Relaxed structures from a DFT study of the Ga vacancy at the perfect basal screw dislocation in GaN (P63mc)

They can include metastable forms and reference structures, such as a clean host or a free molecule. Learned potentials proposed many of the starting structures, and made any amorphous part.

The defect in the dipole's cell (Ga287N288, charge +2, net moment 1 μB), relaxed in r2SCAN:
575
Lattice="16.6421 -15.5336 1.5917 16.5744 15.5336 -1.592 0 0 12.7345" pbc="T T T"
N 23.268 7.483 -0.764
Ga 10.37 8.069 -0.609
N 12.212 7.451 -0.465
Ga 21.432 8.103 -0.54
N 21.437 10.047 -0.518
Ga 12.214 10.663 -0.485
N 21.457 4.863 -0.39
Ga 12.223 5.498 -0.4
N 17.744 7.452 -0.409
Ga 15.903 8.088 -0.395
N 15.904 10.039 -0.409
Ga 17.745 10.674 -0.409
N 15.912 4.861 -0.291
Ga 17.743 5.505 -0.293
N 17.737 12.624 -0.343
Ga 15.902 13.257 -0.319
N 12.198 2.268 -0.154
N 23.015 2.035 -0.103
Ga 15.882 2.913 -0.09
N 17.718 2.266 -0.037
Ga 21.373 2.916 -0.046
N 26.115 2.266 0.086
Ga 29.807 2.926 0.095
Ga 24.42 3.108 0.134
N 15.917 -0.319 0.181
Ga 12.232 0.324 0.201
Ga 17.744 0.315 0.198
N 3.866 2.265 0.19
Ga 15.92 -2.268 0.33
N 12.244 -2.903 0.391
N 17.758 -2.911 0.378
N 21.425 -0.374 0.355
N 10.422 -0.315 0.38
Ga 10.41 -2.256 0.52
Ga 21.436 -2.307 0.517
Ga 26.101 5.588 0.516
N 10.412 -5.472 0.612
Ga 23.232 0.304 0.628
Ga 7.611 2.898 0.56
N 7.617 4.848 0.617
Ga 23.3 -4.885 0.724
N 23.286 -2.929 0.752
N 24.287 4.891 0.781
Ga 24.21 8.118 0.8
Ga 6.704 -4.845 0.893
N 6.692 -2.894 0.938
N 27.016 -5.508 0.961
Ga 9.446 5.481 0.978
N 9.434 7.436 0.966
Ga 27.019 -2.28 1.069
N 20.505 7.45 1.07
Ga 13.14 8.083 1.132
N 13.139 10.036 1.11
Ga 20.508 10.678 1.092
N 28.85 -2.913 1.188
Ga 4.857 -2.276 1.151
N 27.019 -0.315 1.166
N 13.152 4.861 1.215
Ga 20.506 5.502 1.203
N 14.98 7.452 1.198
Ga 18.666 8.089 1.175
N 18.669 10.038 1.173
Ga 14.981 10.669 1.185
Ga 6.645 0.347 1.298
N 9.39 2.252 1.257
N 18.674 4.859 1.303
Ga 14.986 5.501 1.287
N 14.973 12.622 1.258
Ga 18.664 13.26 1.255
N 4.838 -0.326 1.369
N 32.533 -0.325 1.413
Ga 1.155 0.318 1.449
Ga 28.854 0.316 1.352
Ga 13.131 2.913 1.427
N 14.963 2.271 1.512
Ga 18.633 2.909 1.546
N 20.445 2.254 1.586
N 28.854 2.268 1.647
N 15.032 -13.273 1.657
Ga 18.692 -12.621 1.72
Ga 27.063 2.954 1.732
N 13.166 -0.315 1.806
N 18.664 -0.333 1.817
Ga 14.99 0.323 1.754
Ga 4.8 2.918 1.825
N 13.207 -10.666 1.897
N 18.705 -10.671 1.889
Ga 15.046 -10.022 1.871
N 15.003 -2.905 1.932
Ga 20.491 0.307 1.895
Ga 20.541 -10.032 1.995
N 15.019 -8.078 1.969
Ga 18.695 -7.451 2.01
Ga 13.189 -7.42 2.017
N 18.689 -5.504 2.021
Ga 15.013 -4.85 1.993
Ga 13.166 -2.26 1.96
Ga 18.676 -2.282 1.969
Ga 9.441 0.324 1.963
N 6.59 2.236 2.019
N 27.036 4.884 2.042
N 20.534 -8.085 2.11
N 13.175 -5.481 2.053
Ga 20.527 -4.883 2.117
N 9.464 -2.889 2.149
N 20.51 -2.939 2.093
N 9.488 -8.029 2.161
Ga 9.478 -4.832 2.217
Ga 6.666 5.476 2.2
Ga 24.238 -7.467 2.329
N 24.242 -5.508 2.325
Ga 24.227 -2.271 2.349
N 24.241 -0.309 2.269
Ga 23.268 5.508 2.418
N 23.282 7.448 2.403
N 7.642 -5.474 2.466
Ga 26.077 -4.873 2.535
Ga 7.639 -2.252 2.522
N 26.065 -2.911 2.614
N 10.392 4.852 2.609
Ga 10.369 8.071 2.568
Ga 21.437 8.09 2.638
N 3.925 -2.907 2.744
N 7.683 -0.312 2.744
N 12.21 7.45 2.716
N 21.443 10.037 2.666
Ga 12.21 10.662 2.694
Ga 29.781 -2.28 2.802
Ga 26.042 0.309 2.756
Ga 10.376 2.908 2.847
N 21.464 4.845 2.785
Ga 12.222 5.497 2.781
N 17.743 7.45 2.775
Ga 15.904 8.085 2.788
N 15.905 10.036 2.774
Ga 17.746 10.672 2.774
N 17.739 12.622 2.84
N 29.774 -0.324 2.932
N 15.91 4.862 2.894
Ga 17.745 5.501 2.887
Ga 15.905 13.255 2.861
N 2.079 -0.324 3.016
Ga 3.906 0.332 3.008
Ga 31.615 0.313 3.02
N 12.199 2.268 3.024
N 17.707 2.265 3.149
Ga 15.88 2.912 3.093
Ga 21.355 2.897 3.173
N 17.77 -13.27 3.287
Ga 15.953 -12.623 3.274
N 26.128 2.267 3.272
Ga 29.785 2.917 3.266
N 15.951 -10.676 3.45
N 15.91 -0.321 3.367
Ga 12.233 0.323 3.382
Ga 17.736 0.317 3.379
N 3.866 2.266 3.374
Ga 12.298 -10.004 3.514
Ga 17.788 -10.032 3.487
Ga 15.919 -2.269 3.513
N 21.405 -0.379 3.536
N 21.467 -10.665 3.588
N 12.26 -8.064 3.609
N 17.774 -8.086 3.592
Ga 15.94 -7.44 3.565
N 15.929 -5.495 3.587
Ga 17.767 -4.864 3.605
N 12.246 -2.9 3.575
N 17.754 -2.917 3.561
N 10.422 -0.314 3.564
N 23 2.121 3.552
Ga 24.463 3.099 3.551
Ga 21.467 -7.459 3.719
Ga 10.43 -7.394 3.738
N 21.468 -5.506 3.722
Ga 12.255 -4.839 3.651
Ga 10.41 -2.255 3.704
Ga 21.427 -2.309 3.691
Ga 7.613 2.9 3.744
Ga 26.132 5.585 3.681
N 10.415 -5.462 3.796
Ga 23.215 0.285 3.805
N 7.617 4.851 3.802
N 23.303 -8.103 3.895
Ga 23.302 -4.867 3.895
N 23.287 -2.905 3.922
N 24.309 4.934 3.963
Ga 24.217 8.1 3.98
N 27.012 -5.505 4.135
Ga 6.703 -4.839 4.082
N 6.691 -2.89 4.124
N 9.434 7.442 4.149
Ga 27.007 -2.281 4.229
Ga 9.447 5.485 4.161
Ga 4.856 -2.272 4.337
N 27.004 -0.317 4.343
N 20.51 7.441 4.251
Ga 13.139 8.08 4.312
N 13.141 10.033 4.288
Ga 20.51 10.674 4.275
N 28.842 -2.914 4.369
N 9.392 2.253 4.441
N 13.148 4.863 4.399
Ga 20.512 5.492 4.381
N 14.979 7.452 4.381
Ga 18.669 8.085 4.356
N 18.671 10.035 4.357
Ga 14.984 10.666 4.365
N 14.979 12.619 4.438
Ga 18.665 13.259 4.439
Ga 6.646 0.348 4.481
Ga 28.846 0.305 4.53
N 18.675 4.857 4.487
Ga 14.982 5.502 4.468
N 4.838 -0.324 4.553
N 32.539 -0.327 4.594
Ga 1.158 0.318 4.631
Ga 13.122 2.915 4.608
N 14.948 2.27 4.689
Ga 18.61 2.907 4.734
N 15.023 -13.272 4.843
N 20.41 2.245 4.808
N 28.854 2.257 4.841
Ga 18.694 -12.62 4.904
Ga 14.985 0.322 4.938
Ga 27.069 2.947 4.895
N 13.163 -0.316 4.992
N 18.649 -0.34 5.004
Ga 4.8 2.919 5.008
N 13.202 -10.673 5.083
N 18.705 -10.671 5.074
Ga 15.04 -10.027 5.054
N 15.002 -2.908 5.116
Ga 13.166 -2.26 5.145
Ga 9.442 0.324 5.147
Ga 20.472 0.302 5.07
Ga 20.541 -10.031 5.178
N 15.018 -8.082 5.153
Ga 18.695 -7.452 5.194
Ga 13.187 -7.427 5.2
N 13.173 -5.487 5.237
N 18.688 -5.505 5.205
Ga 15.011 -4.853 5.177
Ga 18.669 -2.286 5.151
N 6.591 2.238 5.202
N 27.038 4.872 5.228
N 20.534 -8.083 5.294
N 9.5 -8.03 5.341
Ga 20.525 -4.884 5.297
N 9.463 -2.891 5.334
N 20.505 -2.941 5.277
Ga 9.477 -4.834 5.403
Ga 6.667 5.481 5.384
Ga 24.235 -7.467 5.507
N 24.236 -5.508 5.501
Ga 24.219 -2.269 5.525
N 24.221 -0.3 5.485
N 7.642 -5.488 5.645
Ga 23.278 5.507 5.618
N 23.283 7.445 5.586
Ga 26.071 -4.883 5.707
Ga 7.639 -2.251 5.708
N 26.055 -2.923 5.781
N 10.391 4.855 5.793
Ga 10.368 8.076 5.752
Ga 21.44 8.088 5.818
N 21.443 10.034 5.849
N 3.925 -2.91 5.928
N 7.682 -0.311 5.928
Ga 26.029 0.301 5.915
N 12.209 7.455 5.9
Ga 12.222 10.648 5.876
Ga 29.79 -2.287 5.974
Ga 10.374 2.91 6.032
N 21.474 4.83 5.966
Ga 12.221 5.501 5.966
N 17.742 7.452 5.957
Ga 15.902 8.087 5.971
N 15.905 10.037 5.958
Ga 17.747 10.67 5.956
N 17.738 12.621 6.024
Ga 15.904 13.254 6.045
N 29.785 -0.332 6.106
N 15.904 4.863 6.076
Ga 17.738 5.506 6.064
N 2.079 -0.325 6.201
Ga 3.906 0.332 6.192
Ga 31.625 0.309 6.198
N 12.196 2.269 6.21
N 17.663 2.258 6.322
Ga 15.849 2.914 6.271
Ga 21.367 2.88 6.352
Ga 29.806 2.915 6.436
N 17.771 -13.27 6.47
Ga 15.954 -12.623 6.451
N 26.084 2.26 6.457
N 15.949 -10.676 6.634
N 15.903 -0.325 6.554
Ga 12.231 0.324 6.567
Ga 17.727 0.311 6.563
N 3.867 2.266 6.558
Ga 12.3 -10.01 6.7
Ga 17.786 -10.032 6.671
Ga 15.938 -7.442 6.749
N 17.754 -2.916 6.748
Ga 15.915 -2.272 6.698
N 21.396 -0.38 6.72
N 10.421 -0.316 6.748
N 21.469 -10.663 6.771
N 12.259 -8.07 6.795
N 17.773 -8.085 6.777
N 15.929 -5.496 6.772
Ga 17.766 -4.865 6.789
Ga 12.253 -4.843 6.834
N 12.245 -2.903 6.759
Ga 21.464 -7.458 6.903
Ga 10.43 -7.401 6.928
N 21.463 -5.503 6.909
Ga 10.409 -2.258 6.889
Ga 21.417 -2.309 6.868
Ga 7.612 2.901 6.928
Ga 24.42 3.063 6.913
Ga 26.119 5.57 6.866
N 10.413 -5.468 6.981
Ga 23.192 0.29 7.011
N 7.617 4.852 6.985
N 23.304 -8.095 7.08
Ga 23.298 -4.881 7.071
N 23.278 -2.916 7.095
N 22.922 2.134 7.129
N 24.305 4.921 7.157
Ga 24.21 8.085 7.175
N 27.011 -5.492 7.32
Ga 6.706 -4.848 7.266
N 6.692 -2.897 7.307
Ga 9.446 5.486 7.345
N 9.434 7.445 7.331
Ga 27.036 -2.348 7.365
N 20.508 7.441 7.43
N 28.863 -2.929 7.547
Ga 4.857 -2.276 7.52
N 27.046 -0.369 7.459
Ga 20.507 5.503 7.541
Ga 13.139 8.081 7.499
Ga 18.666 8.087 7.539
N 13.142 10.035 7.478
N 18.67 10.035 7.541
Ga 20.511 10.672 7.458
N 9.391 2.254 7.625
N 13.147 4.864 7.583
N 14.979 7.454 7.565
Ga 14.985 10.667 7.551
N 14.975 12.62 7.624
Ga 18.665 13.258 7.623
N 4.838 -0.326 7.737
Ga 6.645 0.347 7.665
Ga 28.877 0.29 7.702
N 18.666 4.863 7.665
Ga 14.981 5.503 7.653
N 32.537 -0.328 7.78
Ga 1.158 0.317 7.816
Ga 13.118 2.916 7.796
N 20.321 2.24 7.944
N 14.945 2.272 7.882
Ga 18.531 2.918 7.893
N 15.034 -13.276 8.025
N 28.873 2.238 8.019
Ga 27.14 2.962 7.959
Ga 18.693 -12.62 8.087
Ga 14.982 0.323 8.124
Ga 15.039 -10.027 8.24
N 13.161 -0.316 8.177
N 18.655 -0.338 8.195
Ga 20.47 0.313 8.244
Ga 4.8 2.919 8.192
N 13.199 -10.68 8.273
N 18.705 -10.671 8.256
N 15.016 -8.083 8.338
N 15 -2.908 8.302
Ga 13.164 -2.261 8.329
Ga 18.665 -2.284 8.339
Ga 9.441 0.324 8.331
Ga 20.541 -10.031 8.361
Ga 13.184 -7.43 8.384
Ga 18.696 -7.448 8.378
N 13.172 -5.49 8.421
N 18.692 -5.498 8.391
Ga 15.01 -4.854 8.362
N 6.591 2.237 8.386
N 27.025 4.837 8.42
N 20.534 -8.082 8.478
N 9.498 -8.046 8.526
Ga 20.528 -4.876 8.487
N 9.463 -2.896 8.518
N 20.513 -2.918 8.473
Ga 9.475 -4.841 8.589
Ga 6.667 5.481 8.567
Ga 24.238 -7.46 8.693
N 24.242 -5.489 8.689
Ga 24.2 -2.353 8.7
N 24.23 -0.334 8.684
N 7.641 -5.498 8.83
N 23.275 7.418 8.771
Ga 26.083 -4.876 8.903
Ga 7.639 -2.254 8.891
Ga 23.318 5.44 8.864
Ga 10.369 8.073 8.936
N 26.075 -2.877 8.974
Ga 26.079 -0.104 9.041
N 10.391 4.855 8.976
Ga 21.447 8.08 9.001
N 21.442 10.03 9.031
N 3.925 -2.912 9.111
N 7.682 -0.313 9.111
N 12.21 7.454 9.086
N 17.742 7.455 9.142
N 15.904 10.039 9.143
Ga 12.219 10.657 9.064
Ga 17.746 10.672 9.14
Ga 29.788 -2.287 9.164
Ga 10.373 2.91 9.217
N 21.449 4.847 9.154
Ga 12.222 5.5 9.151
Ga 15.901 8.088 9.156
N 17.737 12.623 9.207
Ga 15.903 13.256 9.23
N 29.776 -0.33 9.297
N 15.906 4.865 9.26
Ga 17.74 5.51 9.251
N 2.079 -0.326 9.385
Ga 3.906 0.332 9.376
Ga 31.622 0.311 9.384
N 12.196 2.269 9.397
Ga 21.12 3.001 9.445
N 17.672 2.269 9.524
Ga 15.852 2.917 9.466
Ga 15.955 -12.623 9.638
Ga 29.799 2.93 9.634
N 17.772 -13.271 9.654
N 15.907 -0.321 9.737
N 3.867 2.266 9.741
N 24.868 2.457 9.723
N 26.059 2.451 9.696
N 15.951 -10.676 9.817
Ga 12.23 0.324 9.752
Ga 17.729 0.32 9.751
Ga 12.289 -10.009 9.892
Ga 17.788 -10.031 9.853
Ga 15.94 -7.44 9.931
N 12.243 -2.904 9.942
N 17.754 -2.912 9.935
Ga 15.915 -2.269 9.882
N 10.42 -0.316 9.932
N 21.477 -0.306 9.916
N 21.469 -10.663 9.954
N 12.254 -8.073 9.979
N 17.774 -8.084 9.959
N 15.93 -5.494 9.954
Ga 17.767 -4.861 9.975
Ga 12.249 -4.844 10.017
Ga 21.464 -7.459 10.087
Ga 10.42 -7.414 10.118
N 21.466 -5.503 10.092
Ga 10.408 -2.258 10.072
Ga 21.428 -2.308 10.066
Ga 7.611 2.901 10.111
Ga 26.028 5.518 10.079
N 10.412 -5.476 10.165
N 7.617 4.852 10.168
N 23.305 -8.094 10.261
Ga 23.299 -4.885 10.272
N 23.288 -2.908 10.302
Ga 23.311 0.036 10.306
Ga 24.21 8.083 10.346
Ga 6.705 -4.849 10.448
N 24.252 4.904 10.412
N 27.015 -5.496 10.503
N 6.691 -2.898 10.49
Ga 9.447 5.485 10.529
N 9.436 7.443 10.516
Ga 27.032 -2.314 10.632
N 20.508 7.452 10.617
Ga 20.509 10.675 10.639
N 28.856 -2.913 10.737
Ga 4.857 -2.275 10.702
N 27.005 -0.284 10.694
N 14.979 7.454 10.75
Ga 13.139 8.083 10.685
Ga 18.665 8.092 10.723
N 13.139 10.038 10.662
N 18.669 10.038 10.724
Ga 14.982 10.67 10.736
Ga 6.645 0.347 10.849
N 9.39 2.253 10.809
N 13.15 4.863 10.767
N 18.673 4.862 10.849
Ga 14.984 5.504 10.839
Ga 20.502 5.522 10.777
N 14.974 12.623 10.808
Ga 18.663 13.259 10.806
N 4.838 -0.326 10.92
Ga 28.866 0.319 10.891
N 32.534 -0.326 10.964
Ga 1.157 0.318 10.999
Ga 13.122 2.915 10.982
N 14.95 2.272 11.072
N 20.451 2.269 11.094
Ga 18.597 2.917 11.086
N 15.026 -13.273 11.209
N 28.86 2.269 11.195
Ga 18.694 -12.62 11.271
Ga 14.984 0.323 11.308
N 18.705 -10.671 11.439
Ga 15.045 -10.023 11.421
N 13.163 -0.316 11.36
N 18.681 -0.322 11.364
Ga 4.8 2.918 11.376
Ga 27.144 3.034 11.422
N 13.204 -10.668 11.453
Ga 20.541 -10.032 11.545
N 15.018 -8.079 11.52
Ga 15.011 -4.851 11.545
N 15.001 -2.906 11.485
Ga 13.164 -2.262 11.512
Ga 18.674 -2.277 11.521
Ga 9.44 0.324 11.514
Ga 20.503 0.321 11.46
Ga 13.187 -7.423 11.563
Ga 18.696 -7.449 11.561
N 13.174 -5.484 11.601
N 18.692 -5.5 11.573
N 20.514 -2.924 11.645
N 6.59 2.236 11.569
N 27.046 4.921 11.617
N 9.492 -8.064 11.708
N 20.534 -8.084 11.66
Ga 20.528 -4.878 11.67
N 9.463 -2.894 11.701
Ga 9.473 -4.839 11.77
Ga 6.666 5.478 11.751
Ga 24.238 -7.465 11.879
N 24.244 -5.501 11.876
Ga 24.254 -2.349 11.936
N 24.298 -0.397 11.88
N 7.641 -5.495 12.011
Ga 23.272 5.539 11.954
Ga 26.089 -4.894 12.095
Ga 7.639 -2.253 12.073
N 26.092 -2.932 12.177
N 10.392 4.853 12.16
N 3.924 -2.909 12.293
N 7.682 -0.312 12.294
Ga 26.067 0.315 12.327
Ga 29.786 -2.277 12.358
Ga 10.375 2.908 12.4
N 29.769 -0.319 12.478
N 2.077 -0.325 12.568
Ga 3.906 0.331 12.559
Ga 31.617 0.312 12.569
N 17.771 -13.27 12.837
Ga 15.955 -12.621 12.821
N 15.952 -10.675 12.999
Ga 17.789 -10.031 13.037
N 21.468 -10.664 13.138
Ga 12.309 -9.98 13.067
N 17.774 -8.085 13.142
Ga 15.941 -7.438 13.115
N 15.931 -5.493 13.137
N 12.262 -8.051 13.161
Ga 17.768 -4.861 13.157
Ga 12.251 -4.844 13.2
Ga 21.464 -7.461 13.27
Ga 10.42 -7.409 13.283
N 21.465 -5.508 13.273
N 23.304 -8.099 13.446
